Simulation summary

Q: What does DFT-PBE give for rutile O2W (P42/mnm)?
A: The DOS within ~0.4 eV of E_F is 0.285 states/eV per atom.

Q: What does PBE+D3(BJ) give for ordered Zr0.5Ti0.5SeS (P3m1) (4 + 4 superlattice)?
A: The enthalpy of formation is -1.36 eV per atom.